formula; symmetry; case; theory; remark; result; measured
Sr₂AgGa; P4/mmm; Ag(Ga)[0] center, 32-atom cell; DFT-r2SCAN; -; density of states within about 0.4 eV of the Fermi energy 0.653 states/eV per atom; -
Ba4SiGe; R-3m; neutral Ba vacancy (next to 3 Ge and 1 Si), 24-atom cell; WC; doubtful; "total magnetization of the cell 0.000 μ_B; largest local magnetic moment (spin contribution) 0.000 μ_B"; -
ScSe2; -; Ti substituting for Sc in a sheet, 1 in 12; DFT-r2SCAN; -; "theoretical widest DOS gap near the Fermi level EF 0.658 eV; theoretical HOMO-LUMO energy gap ΔEHL 0.658 eV"; -
PdF3; R-3c; -; DFT-r2SCAN; -; "lattice constant a 5.044 Å; lattice parameter c 14.22 Å"; a = 5.009, c = 14.118 Å (PdF3 type)
Cd₅ZnTe₆; P31m; (10-10)-oriented surface, 20.4 Å film; DFT (LDA); -; IP 5.3 eV; -
CdSnAsSb; Cc; Mg substituting for Cd, 1 in 8; DFT-HSE06; -; "theoretical widest DOS gap near the Fermi level EF 0.255 eV; theoretical HOMO-LUMO energy gap ΔEHL 0.255 eV"; -
Pd₃CuAu₄; Cmmm; -; PET-OMAD-S (machine-learned potential); -; heat of formation -0.1 eV per atom; -
Sc₂Co₆B; Fm-3m; Vac(Co)[0] center, 36-atom cell, from the pure elements; BEEF-vdW; doubtful: it includes the strain energy of another functional's geometry; formation energy E_f 0.8 eV; -
Sc3GaO6; Cmc21; Cd substituting for Ga, 1 in 4; DFT-HSE06; -; "theoretical widest DOS gap near the Fermi level EF 4.477 eV; theoretical HOMO-LUMO energy gap ΔEHL 0.637 eV; total magnetization of the cell 1 μ_B; largest local magnetic moment (spin contribution) 0.472 μ_B"; -
LaIrRhAs2; P4/nmm; (100) surface, 8.6 Å film; rev-vdW-DF2; doubtful: it includes the strain energy of another functional's geometry; surface formation energy 1.2 J/m^2; -
SrYO₄; C2/m; -; DFT-HSE06; doubtful: it relaxed to a cell whose proportions differ from the given one's by over 8%; volume 15 Å3/atom; -
D019 WCo₃; -; -; DFT (LDA); -; "density of states within about 0.4 eV of the Fermi energy 0.887 states/eV per atom; largest local magnetic moment (spin contribution) 0.003 μ_B"; -
ZrMoSeTe₃; P3m1; I(Te) center (site 3 of 3), 1 in 12; r2SCAN+rVV10; -; density of states within about 0.4 eV of the Fermi energy 0.370 states/eV per atom; -
MgY₃Rh₈; Cm; Rh(Y)[0] center (next to 3 Mg, 12 Rh and 1 Y), 36-atom cell; DFT-HSE06; -; density of states within about 0.4 eV of the Fermi energy 0.564 states/eV per atom; -
Fr₂LiInCl₆; Fm-3m; Zn(In) center, 1 in 4; DFT-r2SCAN; -; "lattice constant a 10.41 Å; average distance from the dopant site to its 6 nearest neighbors 2.494 Å; relative change in volume per atom -0.952 %"; -
Ti₃SiCN; P-3m1; Ge(C) center, 1 in 8; DFT-r2SCAN; -; density of states within about 0.4 eV of the Fermi energy 0.369 states/eV per atom; -